Task: estimate the rigid-ion Morse (force field) result for α-lithium aluminum oxide (uniaxial strain ε = +1.6% along [1-100]).
Answer: lowest optical phonon at the zone centre (negative if imaginary) 279.7 cm⁻¹

Q: What does DFT-PBEsol give for Br1 P2 Sr1 Ta1 (Ima2)?
A: The energy of formation is -0.87 eV/atom.

Q: What does DFT-HSE06 give for ordered AlP0.4As0.6 (I-4m2) (uniaxial strain ε = +1% along [100])?
A: The calculated smallest direct gap is 2.227 eV.

Q: What does EAM (force field) give for Fe3Co2Ni (Cmmm) (-0.5% uniaxial strain along [010]) (remark: doubtful: it relaxed to a cell whose proportions differ from the given one's by over 8%)?
A: The volume is 11.4 Å³/atom.

Task: estimate the DFT (LDA) result for ordered Ge0.2Si0.8C (I-4) (in the unit cell of SnSi4C5).
Answer: calculated band gap 1.53 eV

Task: estimate the DFT-PBE result for ordered In0.5Ga0.5N (Pmn21) (uniaxial strain ε = -1% along [010]).
Answer: longest distance from Ga to its first shell of neighbours 2.026 Å and mean transverse strain 0.300 %

Q: What does DFT-r2SCAN give for fluorite-type lutetium dihydride (Fm-3m) ((111) plane strained biaxially by +0.5%)?
A: The density of states within about 0.2 eV of the Fermi level is 0.183 states/eV per atom, the mean Fermi velocity is 7.642 10⁵ m/s, the energy relative to the unstrained cell is 0.157 meV/atom and the mean in-plane stress, positive in tension is 1.180 GPa.

Task: estimate the SevenNet-l3i5 (machine-learned potential) result for ZrTaSi4 (Amm2).
Answer: volume 15.8 Å³/atom